formula; system; functional; remark; result
MnP-type RhSi; (010)-oriented single crystal, current direction [100], completely diffuse boundary scattering at the surfaces; r2SCAN + a Boltzmann size-effect model; "not checked against measurements; its bulk resistivity comes from a calculation that missed its lab check"; "ρ(295 K) of a square wire, w = h = 5 nm 605 micro-ohm cm; ρ(295 K) of a square wire, w = h = 10 nm 416 micro-ohm cm; ρ(295 K) of a square wire, w = h = 20 nm 325 micro-ohm cm"
hydroxylated monoclinic HfO2(-111), with 2.3 terminal OH and 2.3 bridging OH per nm²; "Hf atom (in Cl2HHfO; bonded to O and 2 Cl, and to 3 O of the surface) of the adsorbed product of the step O-HfCl3* + H2O → O-HfCl2(OH)* + HCl (earlier: HfCl4 binds at O-H and loses Cl as HCl), coverage 0.76 per nm²"; HSE06 ΔSCF on r2SCAN+rVV10 geometries; "its lab check passed, but had no case like this; the product may have lower forms; less sure for a transition metal in a compound"; Hf 4f7/2 core-level shift with respect to the substrate line 0.56 eV
product complex of the gas-phase reaction Zr(N(CH3)2)4 + HOSiH2OSiH2OH → Zr(OSiH2OSiH2OH)(N(CH3)2)3 + HN(CH3)2; "singlet; path: proton relay through the neighboring OH; second reactant: a molecular model of a pair of neighbouring silanols; surface modeled: silica"; ωB97X-D3(BJ); -; "r(Zr–N) of the scissile bond 2.51 Å; Mayer bond order of the Zr–N bond broken in the reaction 0.28; r(H–O) of the scissile bond 3.66 Å; Mayer bond order of the H–O bond broken in the reaction 0.00; Zr-O internuclear distance for the bond formed in going from reactants to products 2.04 Å; MBO(Zr–O) for the bond formed during the reaction 0.74"
HF* on W(110); -; detailed balance with unit sticking on r2SCAN+rVV10//rev-vdW-DF2; the same calculation in rev-vdW-DF2 missed its lab check on binding energies; "base-10 logarithm of the desorption rate constant in s⁻¹ at 200 °C 9.9; base-10 logarithm of the desorption rate constant in s⁻¹ at 300 °C 10.6; base-10 logarithm of the desorption rate constant in s⁻¹ at 400 °C 11.0"
Ir(acac)(CO)* → Ir(CO)* + acac* on Ir(111); acac: acetylacetonate; RPBE//rev-vdW-DF2; this method puts whole depositions too far uphill; reaction energy with each species adsorbed separately 0.86 eV
monoclinic (P21/c) HfO2 with Y on 12.5% of the cation sites, Ti on 6.25% of the cation sites and compensating vacancies on 3.12% of the O sites; stress-free, one quasi-random Hf26Y4Ti2O62 cell; HSE06; -; "average clamped static dielectric constant 19.1; lowest eigenvalue of the clamped static dielectric tensor 14.8; middle principal static relative permittivity at fixed strain 18.4; largest eigenvalue of the static dielectric tensor at fixed strain 24.0"
amorphous SiO2 film surface with an areal OH density of 4.1/nm²; "reaction O-[C4H12NSi]* + Hf(NEtMe)4 → O-Hf(NEtMe)3* + [C4H12NSi]NEtMe (Hf(NEtMe)4 = tetrakis(ethylmethylamido)hafnium) at a full inhibitor layer of bis(dimethylamino)dimethylsilane (bound by SiMe2(NMe2)2 + H* → SiC4H12N* + C2H7N; 2.1 per nm²), 10 Pa gas pressure, 1.45 nm² cell"; transition-state theory on ωB97M-V//r2SCAN+rVV10; "not checked against measurements; an unconfirmed saddle; one patch of a glass that a learned potential made; the slab has a lower form; with estimated vibrations"; log10 of the rate constant from the adsorbed state in s⁻¹ at 250 °C -12.4
Au; Ga substitutional; RPBE; the same calculation in PBEsol missed its lab check; isotropic elastic dipole (positive for lattice expansion) -0.9 eV